Simulation summary

formula & symmetry & system & method & remark & result \\
\hline
diamond cubic Si & Fd-3m & Sn on Si's site next to interstitial Cl, net spin 0 μB at charge +1 and 1 μB at charge 0 & HSE06 hybrid DFT & the pair isn't bound at some charges; depends on the cell's size & generalised configuration coordinate offset ΔQ between the +1 and 0 charge states 1.22 amu^½ Å; maximum atomic displacement between charge states +1 and 0 0.15 angstrom \\
C & Fd-3m & Se on C's site, net spin 0 μB at charge +2 and 1 μB at charge +1 & HISS & - & generalised configuration coordinate offset ΔQ between the +2 and +1 charge states 1.58 amu^½ Å; maximum atomic displacement between charge states +2 and +1 0.16 angstrom \\
4H-silicon carbide & - & vanadium replacing Si neighboring Sc replacing Si, on two quasi-cubic Si lattice sites, total spin moment 0 μB in the 0 charge state and 1 μB in the -1 charge state, a metastable rather than ground state in the 0 charge state & HISS & - & generalised configuration coordinate offset ΔQ between the 0 and -1 charge states 0.63 amu^½ Å; maximum atomic displacement between charge states 0 and -1 0.08 angstrom \\
rhombohedral LAO & R-3c, rhombohedral & Mg replacing Al (MgAl), total magnetic moment 3 μB for q = +2 and 2 μB for q = +1 & HISS & - & generalised configuration coordinate offset ΔQ between the +2 and +1 charge states 2.91 amu^½ Å; maximum atomic displacement between charge states +2 and +1 0.21 angstrom \\